Simulation summary

compound; symmetry; system; method; remark; surface energy γ [J/m2]
ZrGa2; I41/amd; (116) surface; r2SCAN+rVV10; -; 1.58
ZrZn8Ge3Si4P16; I-4; (101) surface; r²SCAN; may be polar; 1.02
Hf3AlN; Cmcm; (010) surface; r2SCAN+rVV10; -; 2.47
TiNi6Ge; P4/mmm; (113) surface, spin-unpolarized; r²SCAN; -; 2.30
Cu2ZnGeTe2S2; C2; (100) surface; r²SCAN; -; 0.37
HoAu3(NO2)4(NO3)16; P-1; (001) surface; r2SCAN+rVV10; -; 0.23
LaSb3Se6; P21/m; (201) surface; r²SCAN; -; 0.24
Mg3Ni3MnO8; R-3m; (11-23) surface; r2SCAN+U; may be polar; 1.92
Tb2Pt9Ge3; C2/c; (31-1) surface; r²SCAN; -; 1.49
chalcopyrite CuBS2; -; (102) surface; r²SCAN; -; 0.46
Hf3PdN; Cmcm; (010) surface; r²SCAN; -; 2.26
Rh3Ge4; Pnma; (011) surface; r²SCAN; -; 1.16